Calculated properties

[harmonic transition-state theory on rev-vdW-DF2] the reaction Ru(cyclo[CH2CHCHCHCHCH])* → Ru* + cyclo[CH2CHCHCHCHCH]* on Ru(10-15) precovered with 11.8 O per nm², 1.35 nm² cell (remark: this method missed its lab check on clean surfaces' barriers; the layer rearranges into a higher form than its reference, and a lower one may exist; an adsorbed state may be short-lived; the barrier may be too high, as the path starts above the reactants' lowest state; the search may have missed a lower arrangement of the layer; a lower path may have been missed; only an estimate, as no saddle converged): base-10 logarithm of the per-site reverse rate constant in s⁻¹ at 300 °C and unit coverages = 0.2